Simulation summary

| compound | space group | case | functional | remark | result |
|---|---|---|---|---|---|
| non-crystalline In-Zn oxide of metal composition In:Zn = 1:1 | - | Zn atom (neighbours O at 1.87, 1.90, 2.11 and 2.37 Å; nearest metal In at 3.15 Å; 1.92 Å from the defect) at an O vacancy (charge +1; the missing O was bonded to 1 In and 3 Zn; nearest metals In at 1.8 Å, Zn at 1.9 Å, Zn at 2.2 Å, Zn at 2.6 Å and Zn at 3.3 Å) | r²SCAN | not checked against measurements; a learned potential made the glass; it may ionize in a larger cell; the isotropic part lacks core polarization; this form is never the stable one in HSE06 | A_iso(⁶⁷Zn) 13.0 MHz; principal value of A(⁶⁷Zn) with the smallest magnitude 8.4 MHz; ⁶⁷Zn hyperfine coupling Ayy (intermediate-magnitude principal value) 11.1 MHz; ⁶⁷Zn hyperfine tensor eigenvalue of greatest magnitude 19.6 MHz |
| α-quartz SiO2 | P3221 | interstitial Au, charge 0, spin 1/2, about C1 symmetry, nucleus: Au with 4 O at 2.33 to 2.65 Å and 1 Si at 2.42 Å, part of the defect and with the most spin | r2SCAN on HSE06 geometries | transition-metal guests' couplings missed their lab check; this charge is never the stable one | A_iso(¹⁹⁷Au) 2395 MHz; b(¹⁹⁷Au) (A∥ = A_iso + 2b) 1.72 MHz |
| gaseous C6F12O⁺ | - | doublet, cation of: perfluoro(2-methyl-3-pentanone) | ωB97X-D3(BJ) | - | lowest F Hirshfeld atomic charge -0.05 e; most positive F net atomic charge by Hirshfeld partitioning 0.01 e; lowest C Hirshfeld atomic charge 0.09 e; most positive C net atomic charge by Hirshfeld partitioning 0.25 e; charge on the O atom from Hirshfeld population analysis (HPA) 0.05 e; min. Hirshfeld spin on one F atom 0.00 |
| amorphous InGaZnO4 with 6.9 OH per nm² | - | tricarbonyl(trimethylenemethane)ruthenium adsorbed on a full inhibitor layer of butanethiol (bound by BuSH + OH* → C4H9S* + H2O; 5.2 per nm²), 1.16 nm² cell | HSE06-D3(BJ)//r2SCAN+rVV10 | not checked against measurements; one patch of a glass that a learned potential made; the slab has a lower form | molecular adsorption energy (negative if bound) -0.53 eV |
| clean Ru(0001) surface versus an a-SiO2 surface with 4.1 OH groups per nm² | - | initial uptake of tricarbonyl(1,3-cyclohexadiene)ruthenium after the inhibitor acetylacetone (enol) (100 Pa; a full layer wherever it stays), partial pressure of the precursor: 10 Pa | transition-state theory on optB88-vdW//r2SCAN+rVV10 (no better than guessing on published processes) | r2SCAN+rVV10 missed its lab check on sticking probabilities; first steps on ideal surfaces, not a film's selectivity; one patch of a glass that a learned potential made; the limits are for a further step that takes 1 s or no time; the slab has a lower form; this approach missed its lab check on selectivity; uptake on Ru(0001) is rough; uptake on SiO2 may be too low | lower limit of log_10[R_uptake(Ru(0001))/R_uptake(SiO2)] at 150 °C -10.7; lower limit of log_10[R_uptake(Ru(0001))/R_uptake(SiO2)] at 250 °C -8.8; lower limit of log_10[R_uptake(Ru(0001))/R_uptake(SiO2)] at 350 °C -7.4; upper limit of the common logarithm of the uptake rate on Ru(0001) divided by that on SiO2, 150 °C -2.3; upper limit of the common logarithm of the uptake rate on Ru(0001) divided by that on SiO2, 250 °C -0.3; upper limit of the common logarithm of the uptake rate on Ru(0001) divided by that on SiO2, 350 °C -0.5 |
| slip-type basal fault I2 on (0001) in a random hcp Ru0.917W0.083 alloy | - | in the absence of segregation | r²SCAN | rough | normal expansion of the fault 0.08 Å |
| (10-10) 180° domain wall in wurtzite ZnSe | - | zigzag domain wall with the IDB* atomic structure | HSE06 on r2SCAN+rVV10 geometries | not checked against measurements; small changes of the gap are unreliable | calculated electronic band gap (of a single domain, on the supercell's k-mesh) 2.38 eV; calculated electronic band gap (with the walls, on the supercell's k-mesh) 2.42 eV; valence-band offset relative to a single domain -0.01 eV; CBO relative to a single domain 0.03 eV |
| reaction Ru(EtCp)(dmpd)* + O* → Ru(EtCp)* + CH3C(CH2)CHC(CH2)(CH3)O* on Ru(10-15) | - | dmpd: 2,4-dimethylpentadienyl | harmonic transition-state theory on RPBE//rev-vdW-DF2 | the saddle is only one stage's, and another may be higher; a lower path, on which other bonds change too, may exist; the barrier may be far too high, as the path may not begin at the reactant's lowest pose; DFT didn't follow the whole path | log10 of the forward rate constant in s⁻¹ at 200 °C, per site at unit coverages -29.0; log10 of the forward rate constant in s⁻¹ at 300 °C, per site at unit coverages -21.8; log10 of the forward rate constant in s⁻¹ at 400 °C, per site at unit coverages -16.7; log₁₀(k_−1/s⁻¹), reverse step, per site with θ = 1 for each reacting adsorbate, T = 300 °C -21.7 |
| m-HfO2 | - | Mo atom occupying a Hf lattice site (MoHf), charge 0, spin 1, about C1 symmetry, nucleus: O with 3 Hf at 2.16 to 2.24 Å and 1 Mo at 2.19 Å, 2.19 Å from the atom with the most spin | DD-PBE0 on HSE06 geometries | - | ¹⁷O A_iso 1.41 MHz; ¹⁷O anisotropic hfi parameter (A∥ − a)/2 1.93 MHz; nuclear quadrupole coupling constant of ¹⁷O -1.69 MHz; spin density integrated over the atom's Voronoi cell 0.021 electrons |
| single selenium atom on a suspended graphene membrane with one carbon atom missing | - | - | RPBE-D3(0) on r2SCAN+rVV10 geometries | barely checked against measurements | atomic binding energy at the strongest binding site (free-atom reference, exothermic positive) 5.32 eV |
| the aqueous cleavage of the Si-N bond of Si(NH2)2F-NHSiH3 (a cluster model of silicon nitride) by water (helped by H3PO4) | - | 3 further explicit waters, etchant at 1 mol/L, associative path | B3LYP-D4/C-PCM | this method missed its lab check; probably overstates the barrier, as another protonated group would leave first; ωB97M-V's Si-N barriers are far below those from measured etch rates | free energy rise between the two structures that determine the ωB97M-V barrier (25 °C) 94.1 kJ mol⁻¹ |
| O vacancy decorated with 2 F atoms near the amorphous SiO2/amorphous InGaZnO4 interface | - | 0.8 Å into the a-InGaZnO4 from interface 1 | r²SCAN | one site in one model; a lower structure may be missing; includes a wider rearrangement of the stack; not checked against measurements | binding energy of 2 F relative to free atoms (positive = bound), in charge state +2 before and after 6.90 eV; E_bind(2 F) referenced to free atoms, positive for binding, at EF = EV of a-InGaZnO4 6.90 eV |
| gas-phase ion-pair formation e⁻ + Ag(CNMe) → Ag⁺ + CNMe⁻ (as loosely held pieces) + e⁻ | - | CNMe: methyl isocyanide | r2SCAN-D4//ωB97X-D3(BJ) | not checked against measurements | reaction threshold energy from thermochemistry at 0 K 8.35 eV |
| Mo(NH3)Cl4* decomposition to Mo(NH3)Cl3* + Cl* over Mo/N-terminated β-Mo2N(001) | - | - | optB88-vdW//rev-vdW-DF2 | the same calculation in rev-vdW-DF2 missed its lab check | forward barrier Ea,fwd, referenced to the adsorbed reactant 0.39 eV |
| gas-phase dissociative ionization e⁻ + GeMe3(OSiMe3) → GeMe2(OSiMe3)⁺ + CH3 + 2 e⁻ | - | - | ωB97M-V//ωB97X-D3(BJ) | not checked against measurements | reaction threshold energy from thermochemistry at 0 K 9.60 eV |
| single gas-phase pair of neutral K and Sn atoms | - | most stable electronic state found, E = 0 for the dissociated atoms | scalar-relativistic PBE0 | not checked against measurements | interaction energy at a separation of 1.2 Å 75.08 eV; interaction energy at a separation of 1.3 Å 52.08 eV; interaction energy at a separation of 1.4 Å 36.13 eV; interaction energy at a separation of 1.5 Å 25.13 eV; interaction energy at a separation of 1.6 Å 17.57 eV; interaction energy at a separation of 1.8 Å 8.747 eV |
| bilayer SnS2 at 0° twist with the stacking sequence AbC AbC | - | site order: bottom to top, uppercase = anion | rev-vdW-DF2 | not checked against measurements | E_VBM − E_vac (top side) -6.901 eV; E_CBM − E_vac (top side) -5.493 eV |
| amorphous In-Ga oxide (In:Ga = 1:1) | - | O atom (bonded to 1 In and 2 Ga; 2.54 Å from the defect) at an O vacancy holding one H (charge +1; as H on metal; the missing O was bonded to 1 In and 2 Ga; nearest metals Ga at 1.7 Å, In at 2.2 Å, Ga at 2.8 Å, In at 3.4 Å and Ga at 3.6 Å) | LAK on r2SCAN geometries | such values missed their lab check; a learned potential made the glass; includes a lasting rearrangement of the glass | ¹⁷O quadrupolar coupling constant C_Q 5.77 MHz |
| C dangling bond back-bonded to three Si atoms near the SiO2/4H-SiC(1-100) interface | - | 1.4 Å on the 4H-SiC side of interface 2 | HSE06 | one site in one model; this method missed its lab check | C-13 Fermi contact hyperfine constant A_iso of the most spin-polarized atom, charge state 0 95.4 MHz |
| beta-Si3N4 | P63/m | P on N's site, 6h N site, charge +1, 1 unpaired electron, no free-carrier scattering, 1e20 defects/cm³, averaged over directions | HSE06 (partly with r2SCAN force constants) + T-matrix and Boltzmann transport | the same calculation in r2SCAN missed its lab check on dopants that give free carriers; the defect's scattering is probably a little low; leaves out scattering by the defect's spin or reorientation; this method makes the pure crystal's conductivity far too high | 200 K lattice thermal conductivity 101 W/m-K; 400 K lattice thermal conductivity 61.7 W/m-K; 600 K lattice thermal conductivity 45.6 W/m-K |
| beta-SiC | - | Ti in an interstitial position (Ti_i), +4 charge state, 1 × 10²⁰ defects per cm³, excluding phonon scattering by free carriers | PBEsol (partly with r2SCAN force constants) + T-matrix and Boltzmann transport | the same calculation in r2SCAN missed its lab check on dopants that give free carriers; the defect's scattering is probably a little low; may not be converged in the phonon mesh; from a small supercell, whose images affect the defect strongly | phonon thermal conductivity at 300 K including only the defect's force-constant perturbation and not its mass 254 W/m-K |
| aqueous equilibrium [Ce(H2O)9]⁴⁺ + Cl⁻ ⇌ [CeCl(H2O)7]³⁺ + 2 H2O | - | - | PBE0-D3(BJ)/SMD//B3LYP-D4 with 12 explicit outer waters | the same calculation in ωB97M-V/SMD missed its lab check; the method's mean absolute error on like measurements is 2.2 log units | lg K for complex formation at 25 °C 2.7 |
| Si(100)-(2×1), with one OH and one H on each dimer, and every OH on the same side of the row | - | reaction Mo(CO)6 → Mo(CO)5* + CO, 1.18 nm² cell | optB88-vdW//r2SCAN+rVV10 | not checked against measurements | reaction energy with the products still adsorbed, referenced to the separated reactants 0.27 eV; ΔEr for non-interacting reactants going to non-interacting products 0.45 eV; ΔE_des (gaseous product) 0.19 eV |
| cubic NiSi2 | Fm-3m, No. 225 | free-standing (100) slab, 1.79 nm thick,, 13-atomic-layer slab with two Si-terminated surfaces | RPBE on rescaled r2SCAN geometries | - | N(EF) 0.412 states/(eV atom) |
| Σ33 (441)[1-10] symmetric tilt grain boundary in CsCl-type RuAl | - | - | r²SCAN | not checked against measurements | γGB 1.692 J/m2; areal excess volume 0.31 Å |
| H–I bond scission in HI* to give H* and I* on Si-terminated hexagonal MoSi2(10-11) | - | - | r2SCAN+rVV10//rev-vdW-DF2 | the same calculation in rev-vdW-DF2 missed its lab check | forward barrier Ea,fwd, referenced to the adsorbed reactant 0.05 eV; TS energy vs. gas-phase reactant -0.26 eV |
| gaseous Mo(CO)2 | - | name: dicarbonylmolybdenum | ωB97M-V//ωB97X-D3(BJ) | not checked against measurements; unsure, as CCSD(T) disagrees; a ground state's spin is unsure | AEA 1.09 eV |
| electron-attachment-induced fragmentation of vapor-phase RuCl3Br into RuCl2Br⁻ and neutral Cl | - | - | CCSD(T)//ωB97X-D3(BJ) | not checked against measurements; a large triples correction; a ground state's spin is unsure | reaction threshold energy from thermochemistry at 0 K -1.40 eV |
| clean Cu(111) | - | (cyclopentadienyl)tris(dimethylamido)hafnium adsorbed on a full inhibitor layer of trichloro(propyl)silane (bound by Si(nPr)Cl3 → SiC3H7Cl2* + Cl*; 2.0 per nm²), less one molecule per cell,, A = 1.48 nm², P = 10 Pa | transition-state theory on rev-vdW-DF2//r2SCAN+rVV10 | not checked against measurements; the inhibitors move aside, over an unknown barrier; with estimated vibrations | common logarithm of the fraction of sites occupied by the intact molecule at equilibrium at 250 °C, disregarding reactions -3.6 |
| clean Mo(110) | - | reaction [C5H4N]* + Mo(CO)6 → [C5H4N]Mo(CO)5* + CO at a full inhibitor layer of pyridine (bound by pyridine → C5H4N* + ½ H2; 4.6 per nm²), A = 1.54 nm², P = 10 Pa | transition-state theory on rev-vdW-DF2//r2SCAN+rVV10 | not checked against measurements; with estimated vibrations | Ea,des of the gaseous product at 250 °C (Arrhenius) 0.71 eV; lg(k_des/s⁻¹) for gaseous product desorption, T = 250 °C 12.2 |
| gaseous GaMe3(NH3) | - | name: amminetrimethylgallium | r2SCAN-D4//ωB97X-D3(BJ) | not checked against measurements; the ion is at best metastable; a dipole-bound anion wouldn't show in this basis | adiabatic electron affinity EA_ad (anion fragments into a weakly bound complex) -0.55 eV |
| amorphous 1:2:1 indium-gallium-zinc oxide | - | Ga atom (bonded to 4 O; 3.89 Å from the defect) at an O vacancy holding one H (charge +1; as H on metal; the missing O was bonded to 1 In, 2 Ga and 1 Zn; nearest metals Ga at 1.8 Å, Ga at 2.1 Å, In at 2.2 Å, Zn at 2.4 Å and Zn at 3.6 Å) | HSE06 on r2SCAN geometries | such values missed their lab check; a learned potential made the glass; the sign means little, as η is near 1 | ⁷¹Ga C_Q -9.2 MHz |